First-principles data

| Compound | Space group | System | Theory | Remark | Defect formation energy [eV] |
|---|---|---|---|---|---|
| AuCu4In | F-43m | neutral Cu vacancy, 24-atom cell, from the pure elements | PBEsol | - | 0.75 |
| Hf3Cu4Si4 | C2/m | neutral H interstitial, 33-atom supercell, referenced to the pure elements | HSE06 | doubtful: it includes the strain energy of another functional's geometry | 0.70 |
| Ca2Ga7Ge | P-4m2 | neutral Ga vacancy (site 3 of 5), 30-atom supercell, referenced to the pure elements | HSE06 | doubtful: it includes the strain energy of another functional's geometry | 0.35 |
| Ta4W3Mo | Pmmm | neutral Ta vacancy (next to 8 W), 32-atom supercell, referenced to the pure elements | HSE06 | doubtful: it includes the strain energy of another functional's geometry | 5.40 |
| MgMnAu14 | P4/mmm | neutral Mg-on-Au antisite (site 3 of 5), 32-atom cell, from the pure elements | r2SCAN+rVV10 | doubtful: it includes the strain energy of another functional's geometry | -1.50 |
| Fr4AuCl3 | Cmmm | neutral Au interstitial, 32-atom cell, from the pure elements | AM05 | doubtful: it includes the strain energy of another functional's geometry | 1.49 |
| Ba3Ti2PbO9 | P-3m1 | neutral Ba vacancy (site 2 of 2), 30-atom supercell, referenced to the pure elements | SOGGA | doubtful: it includes the strain energy of another functional's geometry | 9.08 |
| Pt3Ni2CuAl6 | Cmmm | neutral Al antisite on the Ni site, 24-atom supercell, referenced to the pure elements | AM05 | doubtful: it includes the strain energy of another functional's geometry | 1.42 |
| LaHCl2 | P63/mmc | neutral La vacancy, 32-atom cell, from the pure elements | r2SCAN+D3(BJ) | - | 8.92 |
| AlB2-type UB2 | - | neutral C interstitial, 36-atom simulation cell, U-rich chemical potentials | r2SCAN | - | 3.07 |
| La2Pd4P3 | C2 | neutral Pd vacancy (4-fold site), 36-atom supercell, referenced to the pure elements | r2SCAN | - | 1.53 |
| Y3Ir2NiAl3 | P31m | neutral Y vacancy, 27-atom cell, from the pure elements | MS-B86bl | doubtful: it includes the strain energy of another functional's geometry | 3.92 |
| CuInHfSe4 | Imma | neutral Se vacancy (next to 1 Cu, 1 Hf and 2 In), 28-atom supercell, referenced to the pure elements | HSE06 | doubtful: it includes the strain energy of another functional's geometry | 2.80 |
| AgSn2TeSe3 | R-3m | neutral Sn antisite on the Te site, 28-atom supercell, referenced to the pure elements | HSE06 | doubtful: it includes the strain energy of another functional's geometry | 0.58 |
| CaMg2Zn9 | C2/m | neutral Zn vacancy (site 2 of 3), 36-atom cell, from the pure elements | r2SCAN | - | 0.53 |
| SrScCuTe3 | P2_1/m | neutral Te vacancy (4-fold site), 24-atom supercell, referenced to the pure elements | HSE06 | doubtful: it includes the strain energy of another functional's geometry | 3.07 |